DFT results

According to PBEsol0, ordered In₀.₅Ga₀.₅Sb in P3m1 (pressure: 2 GPa) has a computed band gap of 0.00 eV. When In0.5Ga0.5Sb (alloy, F-43m) at ambient pressure is measured, the band gap is 0.34 eV.